{"compound": "Tl", "space_group": "P63/mmc", "method": "r²SCAN + Boltzmann transport with electron-phonon scattering", "remark": "this method missed its lab check on Hall coefficients for a constant mean free path; the phonons aren't converged", "ordinary R_H at 295 K (H ∥ a, low-field limit, negative if electron-like) [×10⁻¹⁰ m³/C]": -1.26, "ordinary part of the weak-field Hall coefficient at 295 K for H//c (R_H < 0 if electron-like) [×10⁻¹⁰ m³/C]": -0.486, "ordinary ⟨R_H⟩ (295 K, B → 0, orientation average) [×10⁻¹⁰ m³/C]": -1.00, "lattice-scattering-limited Hall mobility at 295 K based on averages over directions [cm²/Vs]": 5.1}
{"compound": "Sc-Ru-In compound Sc2RuIn", "space_group": "P4/mmm, No. 123", "system": "r²SCAN geometry", "method": "LAK + Boltzmann transport with a constant relaxation time", "remark": "the same calculation in r2SCAN missed its lab check on Hall coefficients for a constant mean free path", "ordinary R_H at 295 K (H ∥ a, low-field limit, negative if electron-like) [×10⁻¹⁰ m³/C]": 2.59, "ordinary part of the weak-field Hall coefficient at 295 K for H//c (R_H < 0 if electron-like) [×10⁻¹⁰ m³/C]": 6.53, "ordinary ⟨R_H⟩ (295 K, B → 0, orientation average) [×10⁻¹⁰ m³/C]": 3.90}
{"compound": "BaNi2P2 (barium nickel phosphide)", "space_group": "I4/mmm, No. 139", "system": "r²SCAN geometry", "method": "HSE06 + Boltzmann transport with a constant relaxation time", "remark": "the same calculation in r2SCAN missed its lab check on Hall coefficients for a constant mean free path; a component's sign depends on the scattering that is assumed; so anisotropic that a polycrystal's value can lie far from the mean", "ordinary R_H at 295 K (H ∥ a, low-field limit, negative if electron-like) [×10⁻¹⁰ m³/C]": -0.686, "ordinary part of the weak-field Hall coefficient at 295 K for H//c (R_H < 0 if electron-like) [×10⁻¹⁰ m³/C]": -0.361, "ordinary ⟨R_H⟩ (295 K, B → 0, orientation average) [×10⁻¹⁰ m³/C]": -0.578}
{"compound": "α-tantalum hemicarbide", "space_group": "P-3m1, No. 164", "system": "r²SCAN geometry", "method": "r²SCAN + spin-orbit coupling + Boltzmann transport with a constant mean free path", "remark": "the same calculation in r2SCAN missed its lab check", "ordinary R_H at 295 K (H ∥ a, low-field limit, negative if electron-like) [×10⁻¹⁰ m³/C]": -25.6, "ordinary part of the weak-field Hall coefficient at 295 K for H//c (R_H < 0 if electron-like) [×10⁻¹⁰ m³/C]": -20.7, "ordinary ⟨R_H⟩ (295 K, B → 0, orientation average) [×10⁻¹⁰ m³/C]": -24.0}
{"compound": "MgIn", "space_group": "P4/mmm", "system": "r2SCAN structure", "method": "LAK + Boltzmann transport with a constant relaxation time", "remark": "the same calculation in r2SCAN missed its lab check on Hall coefficients for a constant mean free path; the mean Hall coefficient's sign depends on the scattering that is assumed", "ordinary R_H at 295 K (H ∥ a, low-field limit, negative if electron-like) [×10⁻¹⁰ m³/C]": -0.184, "ordinary part of the weak-field Hall coefficient at 295 K for H//c (R_H < 0 if electron-like) [×10⁻¹⁰ m³/C]": -0.019, "ordinary ⟨R_H⟩ (295 K, B → 0, orientation average) [×10⁻¹⁰ m³/C]": -0.129}
{"compound": "Sc3SnB (scandium tin boride)", "space_group": "Pm-3m, No. 221", "system": "r²SCAN geometry", "method": "HSE06 + Boltzmann transport with a constant mean free path", "remark": "the same calculation in r2SCAN missed its lab check; the mean Hall coefficient's sign depends on the scattering that is assumed", "ordinary R_H (295 K, B → 0) [×10⁻¹⁰ m³/C]": -2.72}
{"compound": "ZrSi2 (zirconium disilicide)", "space_group": "Cmcm, No. 63", "system": "r2SCAN-optimized geometry with lattice parameters c < a < b", "method": "r²SCAN + Boltzmann transport with a constant mean free path", "remark": "this method missed its lab check; a component's sign depends on the scattering that is assumed; so anisotropic that a polycrystal's value can lie far from the mean", "ordinary R_H at 295 K (H ∥ a, low-field limit, negative if electron-like) [×10⁻¹⁰ m³/C]": -18.3, "ordinary Hall coefficient R_0 at 295 K in a weak field parallel to b (negative for electron-like carriers) [×10⁻¹⁰ m³/C]": -5.30, "ordinary part of the weak-field Hall coefficient at 295 K for H//c (R_H < 0 if electron-like) [×10⁻¹⁰ m³/C]": -20.1, "ordinary ⟨R_H⟩ (295 K, B → 0, orientation average) [×10⁻¹⁰ m³/C]": -14.6}
{"compound": "Lu3Ni6Si2", "space_group": "Im-3m", "system": "r2SCAN structure", "method": "r²SCAN + Boltzmann transport with a constant mean free path", "remark": "this method missed its lab check; the bands' parts of the mean Hall coefficient nearly cancel, so unequal scattering could change even its sign", "ordinary R_H (295 K, B → 0) [×10⁻¹⁰ m³/C]": -13.3}
{"compound": "NaCl-type indium monotelluride", "system": "r²SCAN geometry", "method": "r²SCAN + spin-orbit coupling + Boltzmann transport with a constant mean free path", "remark": "the same calculation in r2SCAN missed its lab check; without dispersion, so weakly bound layers or chains may lie too far apart", "ordinary R_H (295 K, B → 0) [×10⁻¹⁰ m³/C]": -3.67}
{"compound": "B2 RhSc", "space_group": "Pm-3m, No. 221", "system": "r²SCAN geometry", "method": "r²SCAN + Boltzmann transport with a constant mean free path", "remark": "this method missed its lab check; the bands' parts of the mean Hall coefficient nearly cancel, so unequal scattering could change even its sign", "ordinary R_H (295 K, B → 0) [×10⁻¹⁰ m³/C]": 1.54}
{"compound": "Ca2Pd2Ge (calcium palladium germanide)", "space_group": "Fdd2, No. 43", "system": "r2SCAN-optimized geometry with lattice parameters c < a < b", "method": "LAK + Boltzmann transport with a constant mean free path", "remark": "the same calculation in r2SCAN missed its lab check; the mean Hall coefficient's sign depends on the scattering that is assumed; so anisotropic that a polycrystal's value can lie far from the mean", "ordinary R_H at 295 K (H ∥ a, low-field limit, negative if electron-like) [×10⁻¹⁰ m³/C]": -70.1, "ordinary Hall coefficient R_0 at 295 K in a weak field parallel to b (negative for electron-like carriers) [×10⁻¹⁰ m³/C]": -56.3, "ordinary part of the weak-field Hall coefficient at 295 K for H//c (R_H < 0 if electron-like) [×10⁻¹⁰ m³/C]": -2.78, "ordinary ⟨R_H⟩ (295 K, B → 0, orientation average) [×10⁻¹⁰ m³/C]": -43.1}
{"compound": "Ti2AlN", "space_group": "P63/mmc", "system": "r2SCAN structure", "method": "r²SCAN + Boltzmann transport with a constant mean free path", "remark": "this method missed its lab check; the bands' parts of the mean Hall coefficient nearly cancel, so unequal scattering could change even its sign", "ordinary R_H at 295 K (H ∥ a, low-field limit, negative if electron-like) [×10⁻¹⁰ m³/C]": -0.206, "ordinary part of the weak-field Hall coefficient at 295 K for H//c (R_H < 0 if electron-like) [×10⁻¹⁰ m³/C]": -2.45, "ordinary ⟨R_H⟩ (295 K, B → 0, orientation average) [×10⁻¹⁰ m³/C]": -0.953}
{"compound": "ε-InNi", "system": "r²SCAN geometry", "method": "PBEsol + Boltzmann transport with a constant relaxation time", "remark": "the same calculation in r2SCAN missed its lab check on Hall coefficients for a constant mean free path; so anisotropic that a polycrystal's value can lie far from the mean", "ordinary R_H at 295 K (H ∥ a, low-field limit, negative if electron-like) [×10⁻¹⁰ m³/C]": 1.84, "ordinary part of the weak-field Hall coefficient at 295 K for H//c (R_H < 0 if electron-like) [×10⁻¹⁰ m³/C]": -5.38, "ordinary ⟨R_H⟩ (295 K, B → 0, orientation average) [×10⁻¹⁰ m³/C]": -0.571}
{"compound": "α-gold monoselenide", "space_group": "C2/m, No. 12", "system": "r²SCAN geometry, b < c < a setting", "method": "r²SCAN + spin-orbit coupling + Boltzmann transport with a constant relaxation time", "remark": "the same calculation in r2SCAN missed its lab check on Hall coefficients for a constant mean free path; without dispersion, so weakly bound layers or chains may lie too far apart; a component's sign depends on the scattering that is assumed; so anisotropic that a polycrystal's value can lie far from the mean; numerically unsure, as it hardly conducts in one direction", "ordinary ⟨R_H⟩ (295 K, B → 0, orientation average) [×10⁻¹⁰ m³/C]": -20.8}
{"compound": "Au-Be compound AuBe", "space_group": "P213, No. 198", "system": "r²SCAN geometry", "method": "HSE06 + Boltzmann transport with a constant mean free path", "remark": "the same calculation in r2SCAN missed its lab check; the mean Hall coefficient's sign depends on the scattering that is assumed", "ordinary R_H (295 K, B → 0) [×10⁻¹⁰ m³/C]": 5.01}
{"compound": "Zr-Zn compound Zr2Zn", "space_group": "I4/mmm, No. 139", "system": "r²SCAN geometry", "method": "r²SCAN + spin-orbit coupling + Boltzmann transport with a constant mean free path", "remark": "the same calculation in r2SCAN missed its lab check; the lattice has imaginary phonons at 295 K in one or more functionals", "ordinary R_H at 295 K (H ∥ a, low-field limit, negative if electron-like) [×10⁻¹⁰ m³/C]": -1.76, "ordinary part of the weak-field Hall coefficient at 295 K for H//c (R_H < 0 if electron-like) [×10⁻¹⁰ m³/C]": -1.25, "ordinary ⟨R_H⟩ (295 K, B → 0, orientation average) [×10⁻¹⁰ m³/C]": -1.59}
{"compound": "YTe3", "space_group": "Cmcm", "system": "r2SCAN structure, axes a < c < b", "method": "HSE06 + Boltzmann transport with a constant mean free path", "remark": "the same calculation in r2SCAN missed its lab check; without dispersion, so weakly bound layers or chains may lie too far apart; so anisotropic that a polycrystal's value can lie far from the mean; numerically unsure, as it hardly conducts in one direction", "ordinary R_H at 295 K (H ∥ a, low-field limit, negative if electron-like) [×10⁻¹⁰ m³/C]": -2.97, "ordinary Hall coefficient R_0 at 295 K in a weak field parallel to b (negative for electron-like carriers) [×10⁻¹⁰ m³/C]": 0.019, "ordinary part of the weak-field Hall coefficient at 295 K for H//c (R_H < 0 if electron-like) [×10⁻¹⁰ m³/C]": -7.03, "ordinary ⟨R_H⟩ (295 K, B → 0, orientation average) [×10⁻¹⁰ m³/C]": -3.33}
{"compound": "Lu5Ge3 (lutetium germanide)", "space_group": "P63/mcm, No. 193", "system": "r²SCAN geometry", "method": "HSE06 + Boltzmann transport with a constant mean free path", "remark": "the same calculation in r2SCAN missed its lab check", "ordinary R_H at 295 K (H ∥ a, low-field limit, negative if electron-like) [×10⁻¹⁰ m³/C]": -6.44, "ordinary part of the weak-field Hall coefficient at 295 K for H//c (R_H < 0 if electron-like) [×10⁻¹⁰ m³/C]": -22.8, "ordinary ⟨R_H⟩ (295 K, B → 0, orientation average) [×10⁻¹⁰ m³/C]": -11.9}
{"compound": "LuNiB4 (lutetium nickel boride)", "space_group": "Pbam, No. 55", "system": "r2SCAN-optimized geometry with lattice parameters c < a < b", "method": "HSE06 + Boltzmann transport with a constant mean free path", "remark": "the same calculation in r2SCAN missed its lab check; the mean Hall coefficient's sign depends on the scattering that is assumed; so anisotropic that a polycrystal's value can lie far from the mean", "ordinary R_H at 295 K (H ∥ a, low-field limit, negative if electron-like) [×10⁻¹⁰ m³/C]": -3.64, "ordinary Hall coefficient R_0 at 295 K in a weak field parallel to b (negative for electron-like carriers) [×10⁻¹⁰ m³/C]": -3.88, "ordinary part of the weak-field Hall coefficient at 295 K for H//c (R_H < 0 if electron-like) [×10⁻¹⁰ m³/C]": 1.75, "ordinary ⟨R_H⟩ (295 K, B → 0, orientation average) [×10⁻¹⁰ m³/C]": -1.92}
{"compound": "ScAuSi (scandium gold silicide)", "space_group": "P-6m2, No. 187", "system": "r²SCAN geometry", "method": "LAK + Boltzmann transport with a constant relaxation time", "remark": "the same calculation in r2SCAN missed its lab check on Hall coefficients for a constant mean free path; a component's sign depends on the scattering that is assumed", "ordinary R_H at 295 K (H ∥ a, low-field limit, negative if electron-like) [×10⁻¹⁰ m³/C]": 76.9, "ordinary part of the weak-field Hall coefficient at 295 K for H//c (R_H < 0 if electron-like) [×10⁻¹⁰ m³/C]": 182, "ordinary ⟨R_H⟩ (295 K, B → 0, orientation average) [×10⁻¹⁰ m³/C]": 112}
{"compound": "Y-Ag compound YAg", "space_group": "Pm-3m, No. 221", "system": "r²SCAN geometry", "method": "PBEsol + Boltzmann transport with a constant relaxation time", "remark": "the same calculation in r2SCAN missed its lab check on Hall coefficients for a constant mean free path", "ordinary R_H (295 K, B → 0) [×10⁻¹⁰ m³/C]": 1.48}
{"compound": "Cs2Cu5Se4", "space_group": "Cmcm", "system": "r2SCAN structure, axes a < c < b", "method": "r²SCAN + Boltzmann transport with a constant mean free path", "remark": "this method missed its lab check; a component's sign depends on the scattering that is assumed; so anisotropic that a polycrystal's value can lie far from the mean; numerically unsure, as it hardly conducts in one direction", "ordinary R_H at 295 K (H ∥ a, low-field limit, negative if electron-like) [×10⁻¹⁰ m³/C]": 110, "ordinary Hall coefficient R_0 at 295 K in a weak field parallel to b (negative for electron-like carriers) [×10⁻¹⁰ m³/C]": 13.3, "ordinary part of the weak-field Hall coefficient at 295 K for H//c (R_H < 0 if electron-like) [×10⁻¹⁰ m³/C]": 9.06, "ordinary ⟨R_H⟩ (295 K, B → 0, orientation average) [×10⁻¹⁰ m³/C]": 44.0}
{"compound": "BaPt", "space_group": "P63/mmc", "system": "r2SCAN structure", "method": "HSE06 + Boltzmann transport with a constant mean free path", "remark": "the same calculation in r2SCAN missed its lab check; a component's sign depends on the scattering that is assumed", "ordinary R_H at 295 K (H ∥ a, low-field limit, negative if electron-like) [×10⁻¹⁰ m³/C]": -13.0, "ordinary part of the weak-field Hall coefficient at 295 K for H//c (R_H < 0 if electron-like) [×10⁻¹⁰ m³/C]": 9.92, "ordinary ⟨R_H⟩ (295 K, B → 0, orientation average) [×10⁻¹⁰ m³/C]": -5.38}
{"compound": "L21 GaCu2Sc", "method": "RPBE + Boltzmann transport with electron-phonon scattering", "remark": "the same calculation in r2SCAN missed its lab check on Hall coefficients for a constant mean free path", "ordinary R_H (295 K, B → 0) [×10⁻¹⁰ m³/C]": 0.313, "phonon-limited μ_H(295 K) [cm²/Vs]": 1.6}
{"compound": "SrRu2As2 (strontium ruthenium arsenide)", "space_group": "I4/mmm, No. 139", "system": "r²SCAN geometry", "method": "PBEsol + Boltzmann transport with a constant relaxation time", "remark": "the same calculation in r2SCAN missed its lab check on Hall coefficients for a constant mean free path; the mean Hall coefficient's sign depends on the scattering that is assumed", "ordinary R_H at 295 K (H ∥ a, low-field limit, negative if electron-like) [×10⁻¹⁰ m³/C]": 4.59, "ordinary part of the weak-field Hall coefficient at 295 K for H//c (R_H < 0 if electron-like) [×10⁻¹⁰ m³/C]": -10.3, "ordinary ⟨R_H⟩ (295 K, B → 0, orientation average) [×10⁻¹⁰ m³/C]": -0.375}
{"compound": "Ni-Bi compound NiBi3", "space_group": "Pnma, No. 62", "system": "r2SCAN-optimized geometry with lattice parameters b < a < c", "method": "PBEsol + Boltzmann transport with a constant mean free path", "remark": "the same calculation in r2SCAN missed its lab check; without dispersion, so weakly bound layers or chains may lie too far apart; a component's sign depends on the scattering that is assumed; so anisotropic that a polycrystal's value can lie far from the mean", "ordinary R_H at 295 K (H ∥ a, low-field limit, negative if electron-like) [×10⁻¹⁰ m³/C]": 3.52, "ordinary Hall coefficient R_0 at 295 K in a weak field parallel to b (negative for electron-like carriers) [×10⁻¹⁰ m³/C]": 2.76, "ordinary part of the weak-field Hall coefficient at 295 K for H//c (R_H < 0 if electron-like) [×10⁻¹⁰ m³/C]": 4.35, "ordinary ⟨R_H⟩ (295 K, B → 0, orientation average) [×10⁻¹⁰ m³/C]": 3.54}
{"compound": "La-Ir-In compound LaIrIn2", "space_group": "Cmcm, No. 63", "system": "r²SCAN meta-GGA geometry, axes labelled b, c, a from longest to shortest", "method": "PBEsol + Boltzmann transport with a constant relaxation time", "remark": "the same calculation in r2SCAN missed its lab check on Hall coefficients for a constant mean free path; the mean Hall coefficient's sign depends on the scattering that is assumed", "ordinary R_H at 295 K (H ∥ a, low-field limit, negative if electron-like) [×10⁻¹⁰ m³/C]": -2.29, "ordinary Hall coefficient R_0 at 295 K in a weak field parallel to b (negative for electron-like carriers) [×10⁻¹⁰ m³/C]": 2.45, "ordinary part of the weak-field Hall coefficient at 295 K for H//c (R_H < 0 if electron-like) [×10⁻¹⁰ m³/C]": 0.388, "ordinary ⟨R_H⟩ (295 K, B → 0, orientation average) [×10⁻¹⁰ m³/C]": 0.180}
{"compound": "CsCl-type HgMg", "system": "r²SCAN geometry", "method": "HSE06 + Boltzmann transport with a constant mean free path", "remark": "the same calculation in r2SCAN missed its lab check; the mean Hall coefficient's sign depends on the scattering that is assumed", "ordinary R_H (295 K, B → 0) [×10⁻¹⁰ m³/C]": -0.217}
{"compound": "antifluorite dirhodium phosphide", "system": "r²SCAN geometry", "method": "PBEsol + Boltzmann transport with a constant relaxation time", "remark": "the same calculation in r2SCAN missed its lab check on Hall coefficients for a constant mean free path", "ordinary R_H (295 K, B → 0) [×10⁻¹⁰ m³/C]": 1.93}
{"compound": "MoB (molybdenum monoboride)", "space_group": "I41/amd, No. 141", "system": "r²SCAN geometry", "method": "PBEsol + Boltzmann transport with a constant relaxation time", "remark": "the same calculation in r2SCAN missed its lab check on Hall coefficients for a constant mean free path", "ordinary R_H at 295 K (H ∥ a, low-field limit, negative if electron-like) [×10⁻¹⁰ m³/C]": -1.23, "ordinary part of the weak-field Hall coefficient at 295 K for H//c (R_H < 0 if electron-like) [×10⁻¹⁰ m³/C]": -0.373, "ordinary ⟨R_H⟩ (295 K, B → 0, orientation average) [×10⁻¹⁰ m³/C]": -0.945}
{"compound": "Ni3Sn2", "space_group": "Pnma", "system": "r2SCAN structure, axes b < a < c", "method": "PBEsol + Boltzmann transport with a constant relaxation time", "remark": "the same calculation in r2SCAN missed its lab check on Hall coefficients for a constant mean free path", "ordinary R_H at 295 K (H ∥ a, low-field limit, negative if electron-like) [×10⁻¹⁰ m³/C]": 1.73, "ordinary Hall coefficient R_0 at 295 K in a weak field parallel to b (negative for electron-like carriers) [×10⁻¹⁰ m³/C]": 3.45, "ordinary part of the weak-field Hall coefficient at 295 K for H//c (R_H < 0 if electron-like) [×10⁻¹⁰ m³/C]": -0.793, "ordinary ⟨R_H⟩ (295 K, B → 0, orientation average) [×10⁻¹⁰ m³/C]": 1.46}
{"compound": "Mg-Au compound Mg3Au", "space_group": "P63cm, No. 185", "system": "r²SCAN geometry", "method": "r²SCAN + Boltzmann transport with a constant relaxation time", "remark": "this method missed its lab check on Hall coefficients for a constant mean free path; a component's sign depends on the scattering that is assumed; may not be converged", "ordinary R_H at 295 K (H ∥ a, low-field limit, negative if electron-like) [×10⁻¹⁰ m³/C]": 1.96, "ordinary part of the weak-field Hall coefficient at 295 K for H//c (R_H < 0 if electron-like) [×10⁻¹⁰ m³/C]": 0.413, "ordinary ⟨R_H⟩ (295 K, B → 0, orientation average) [×10⁻¹⁰ m³/C]": 1.45}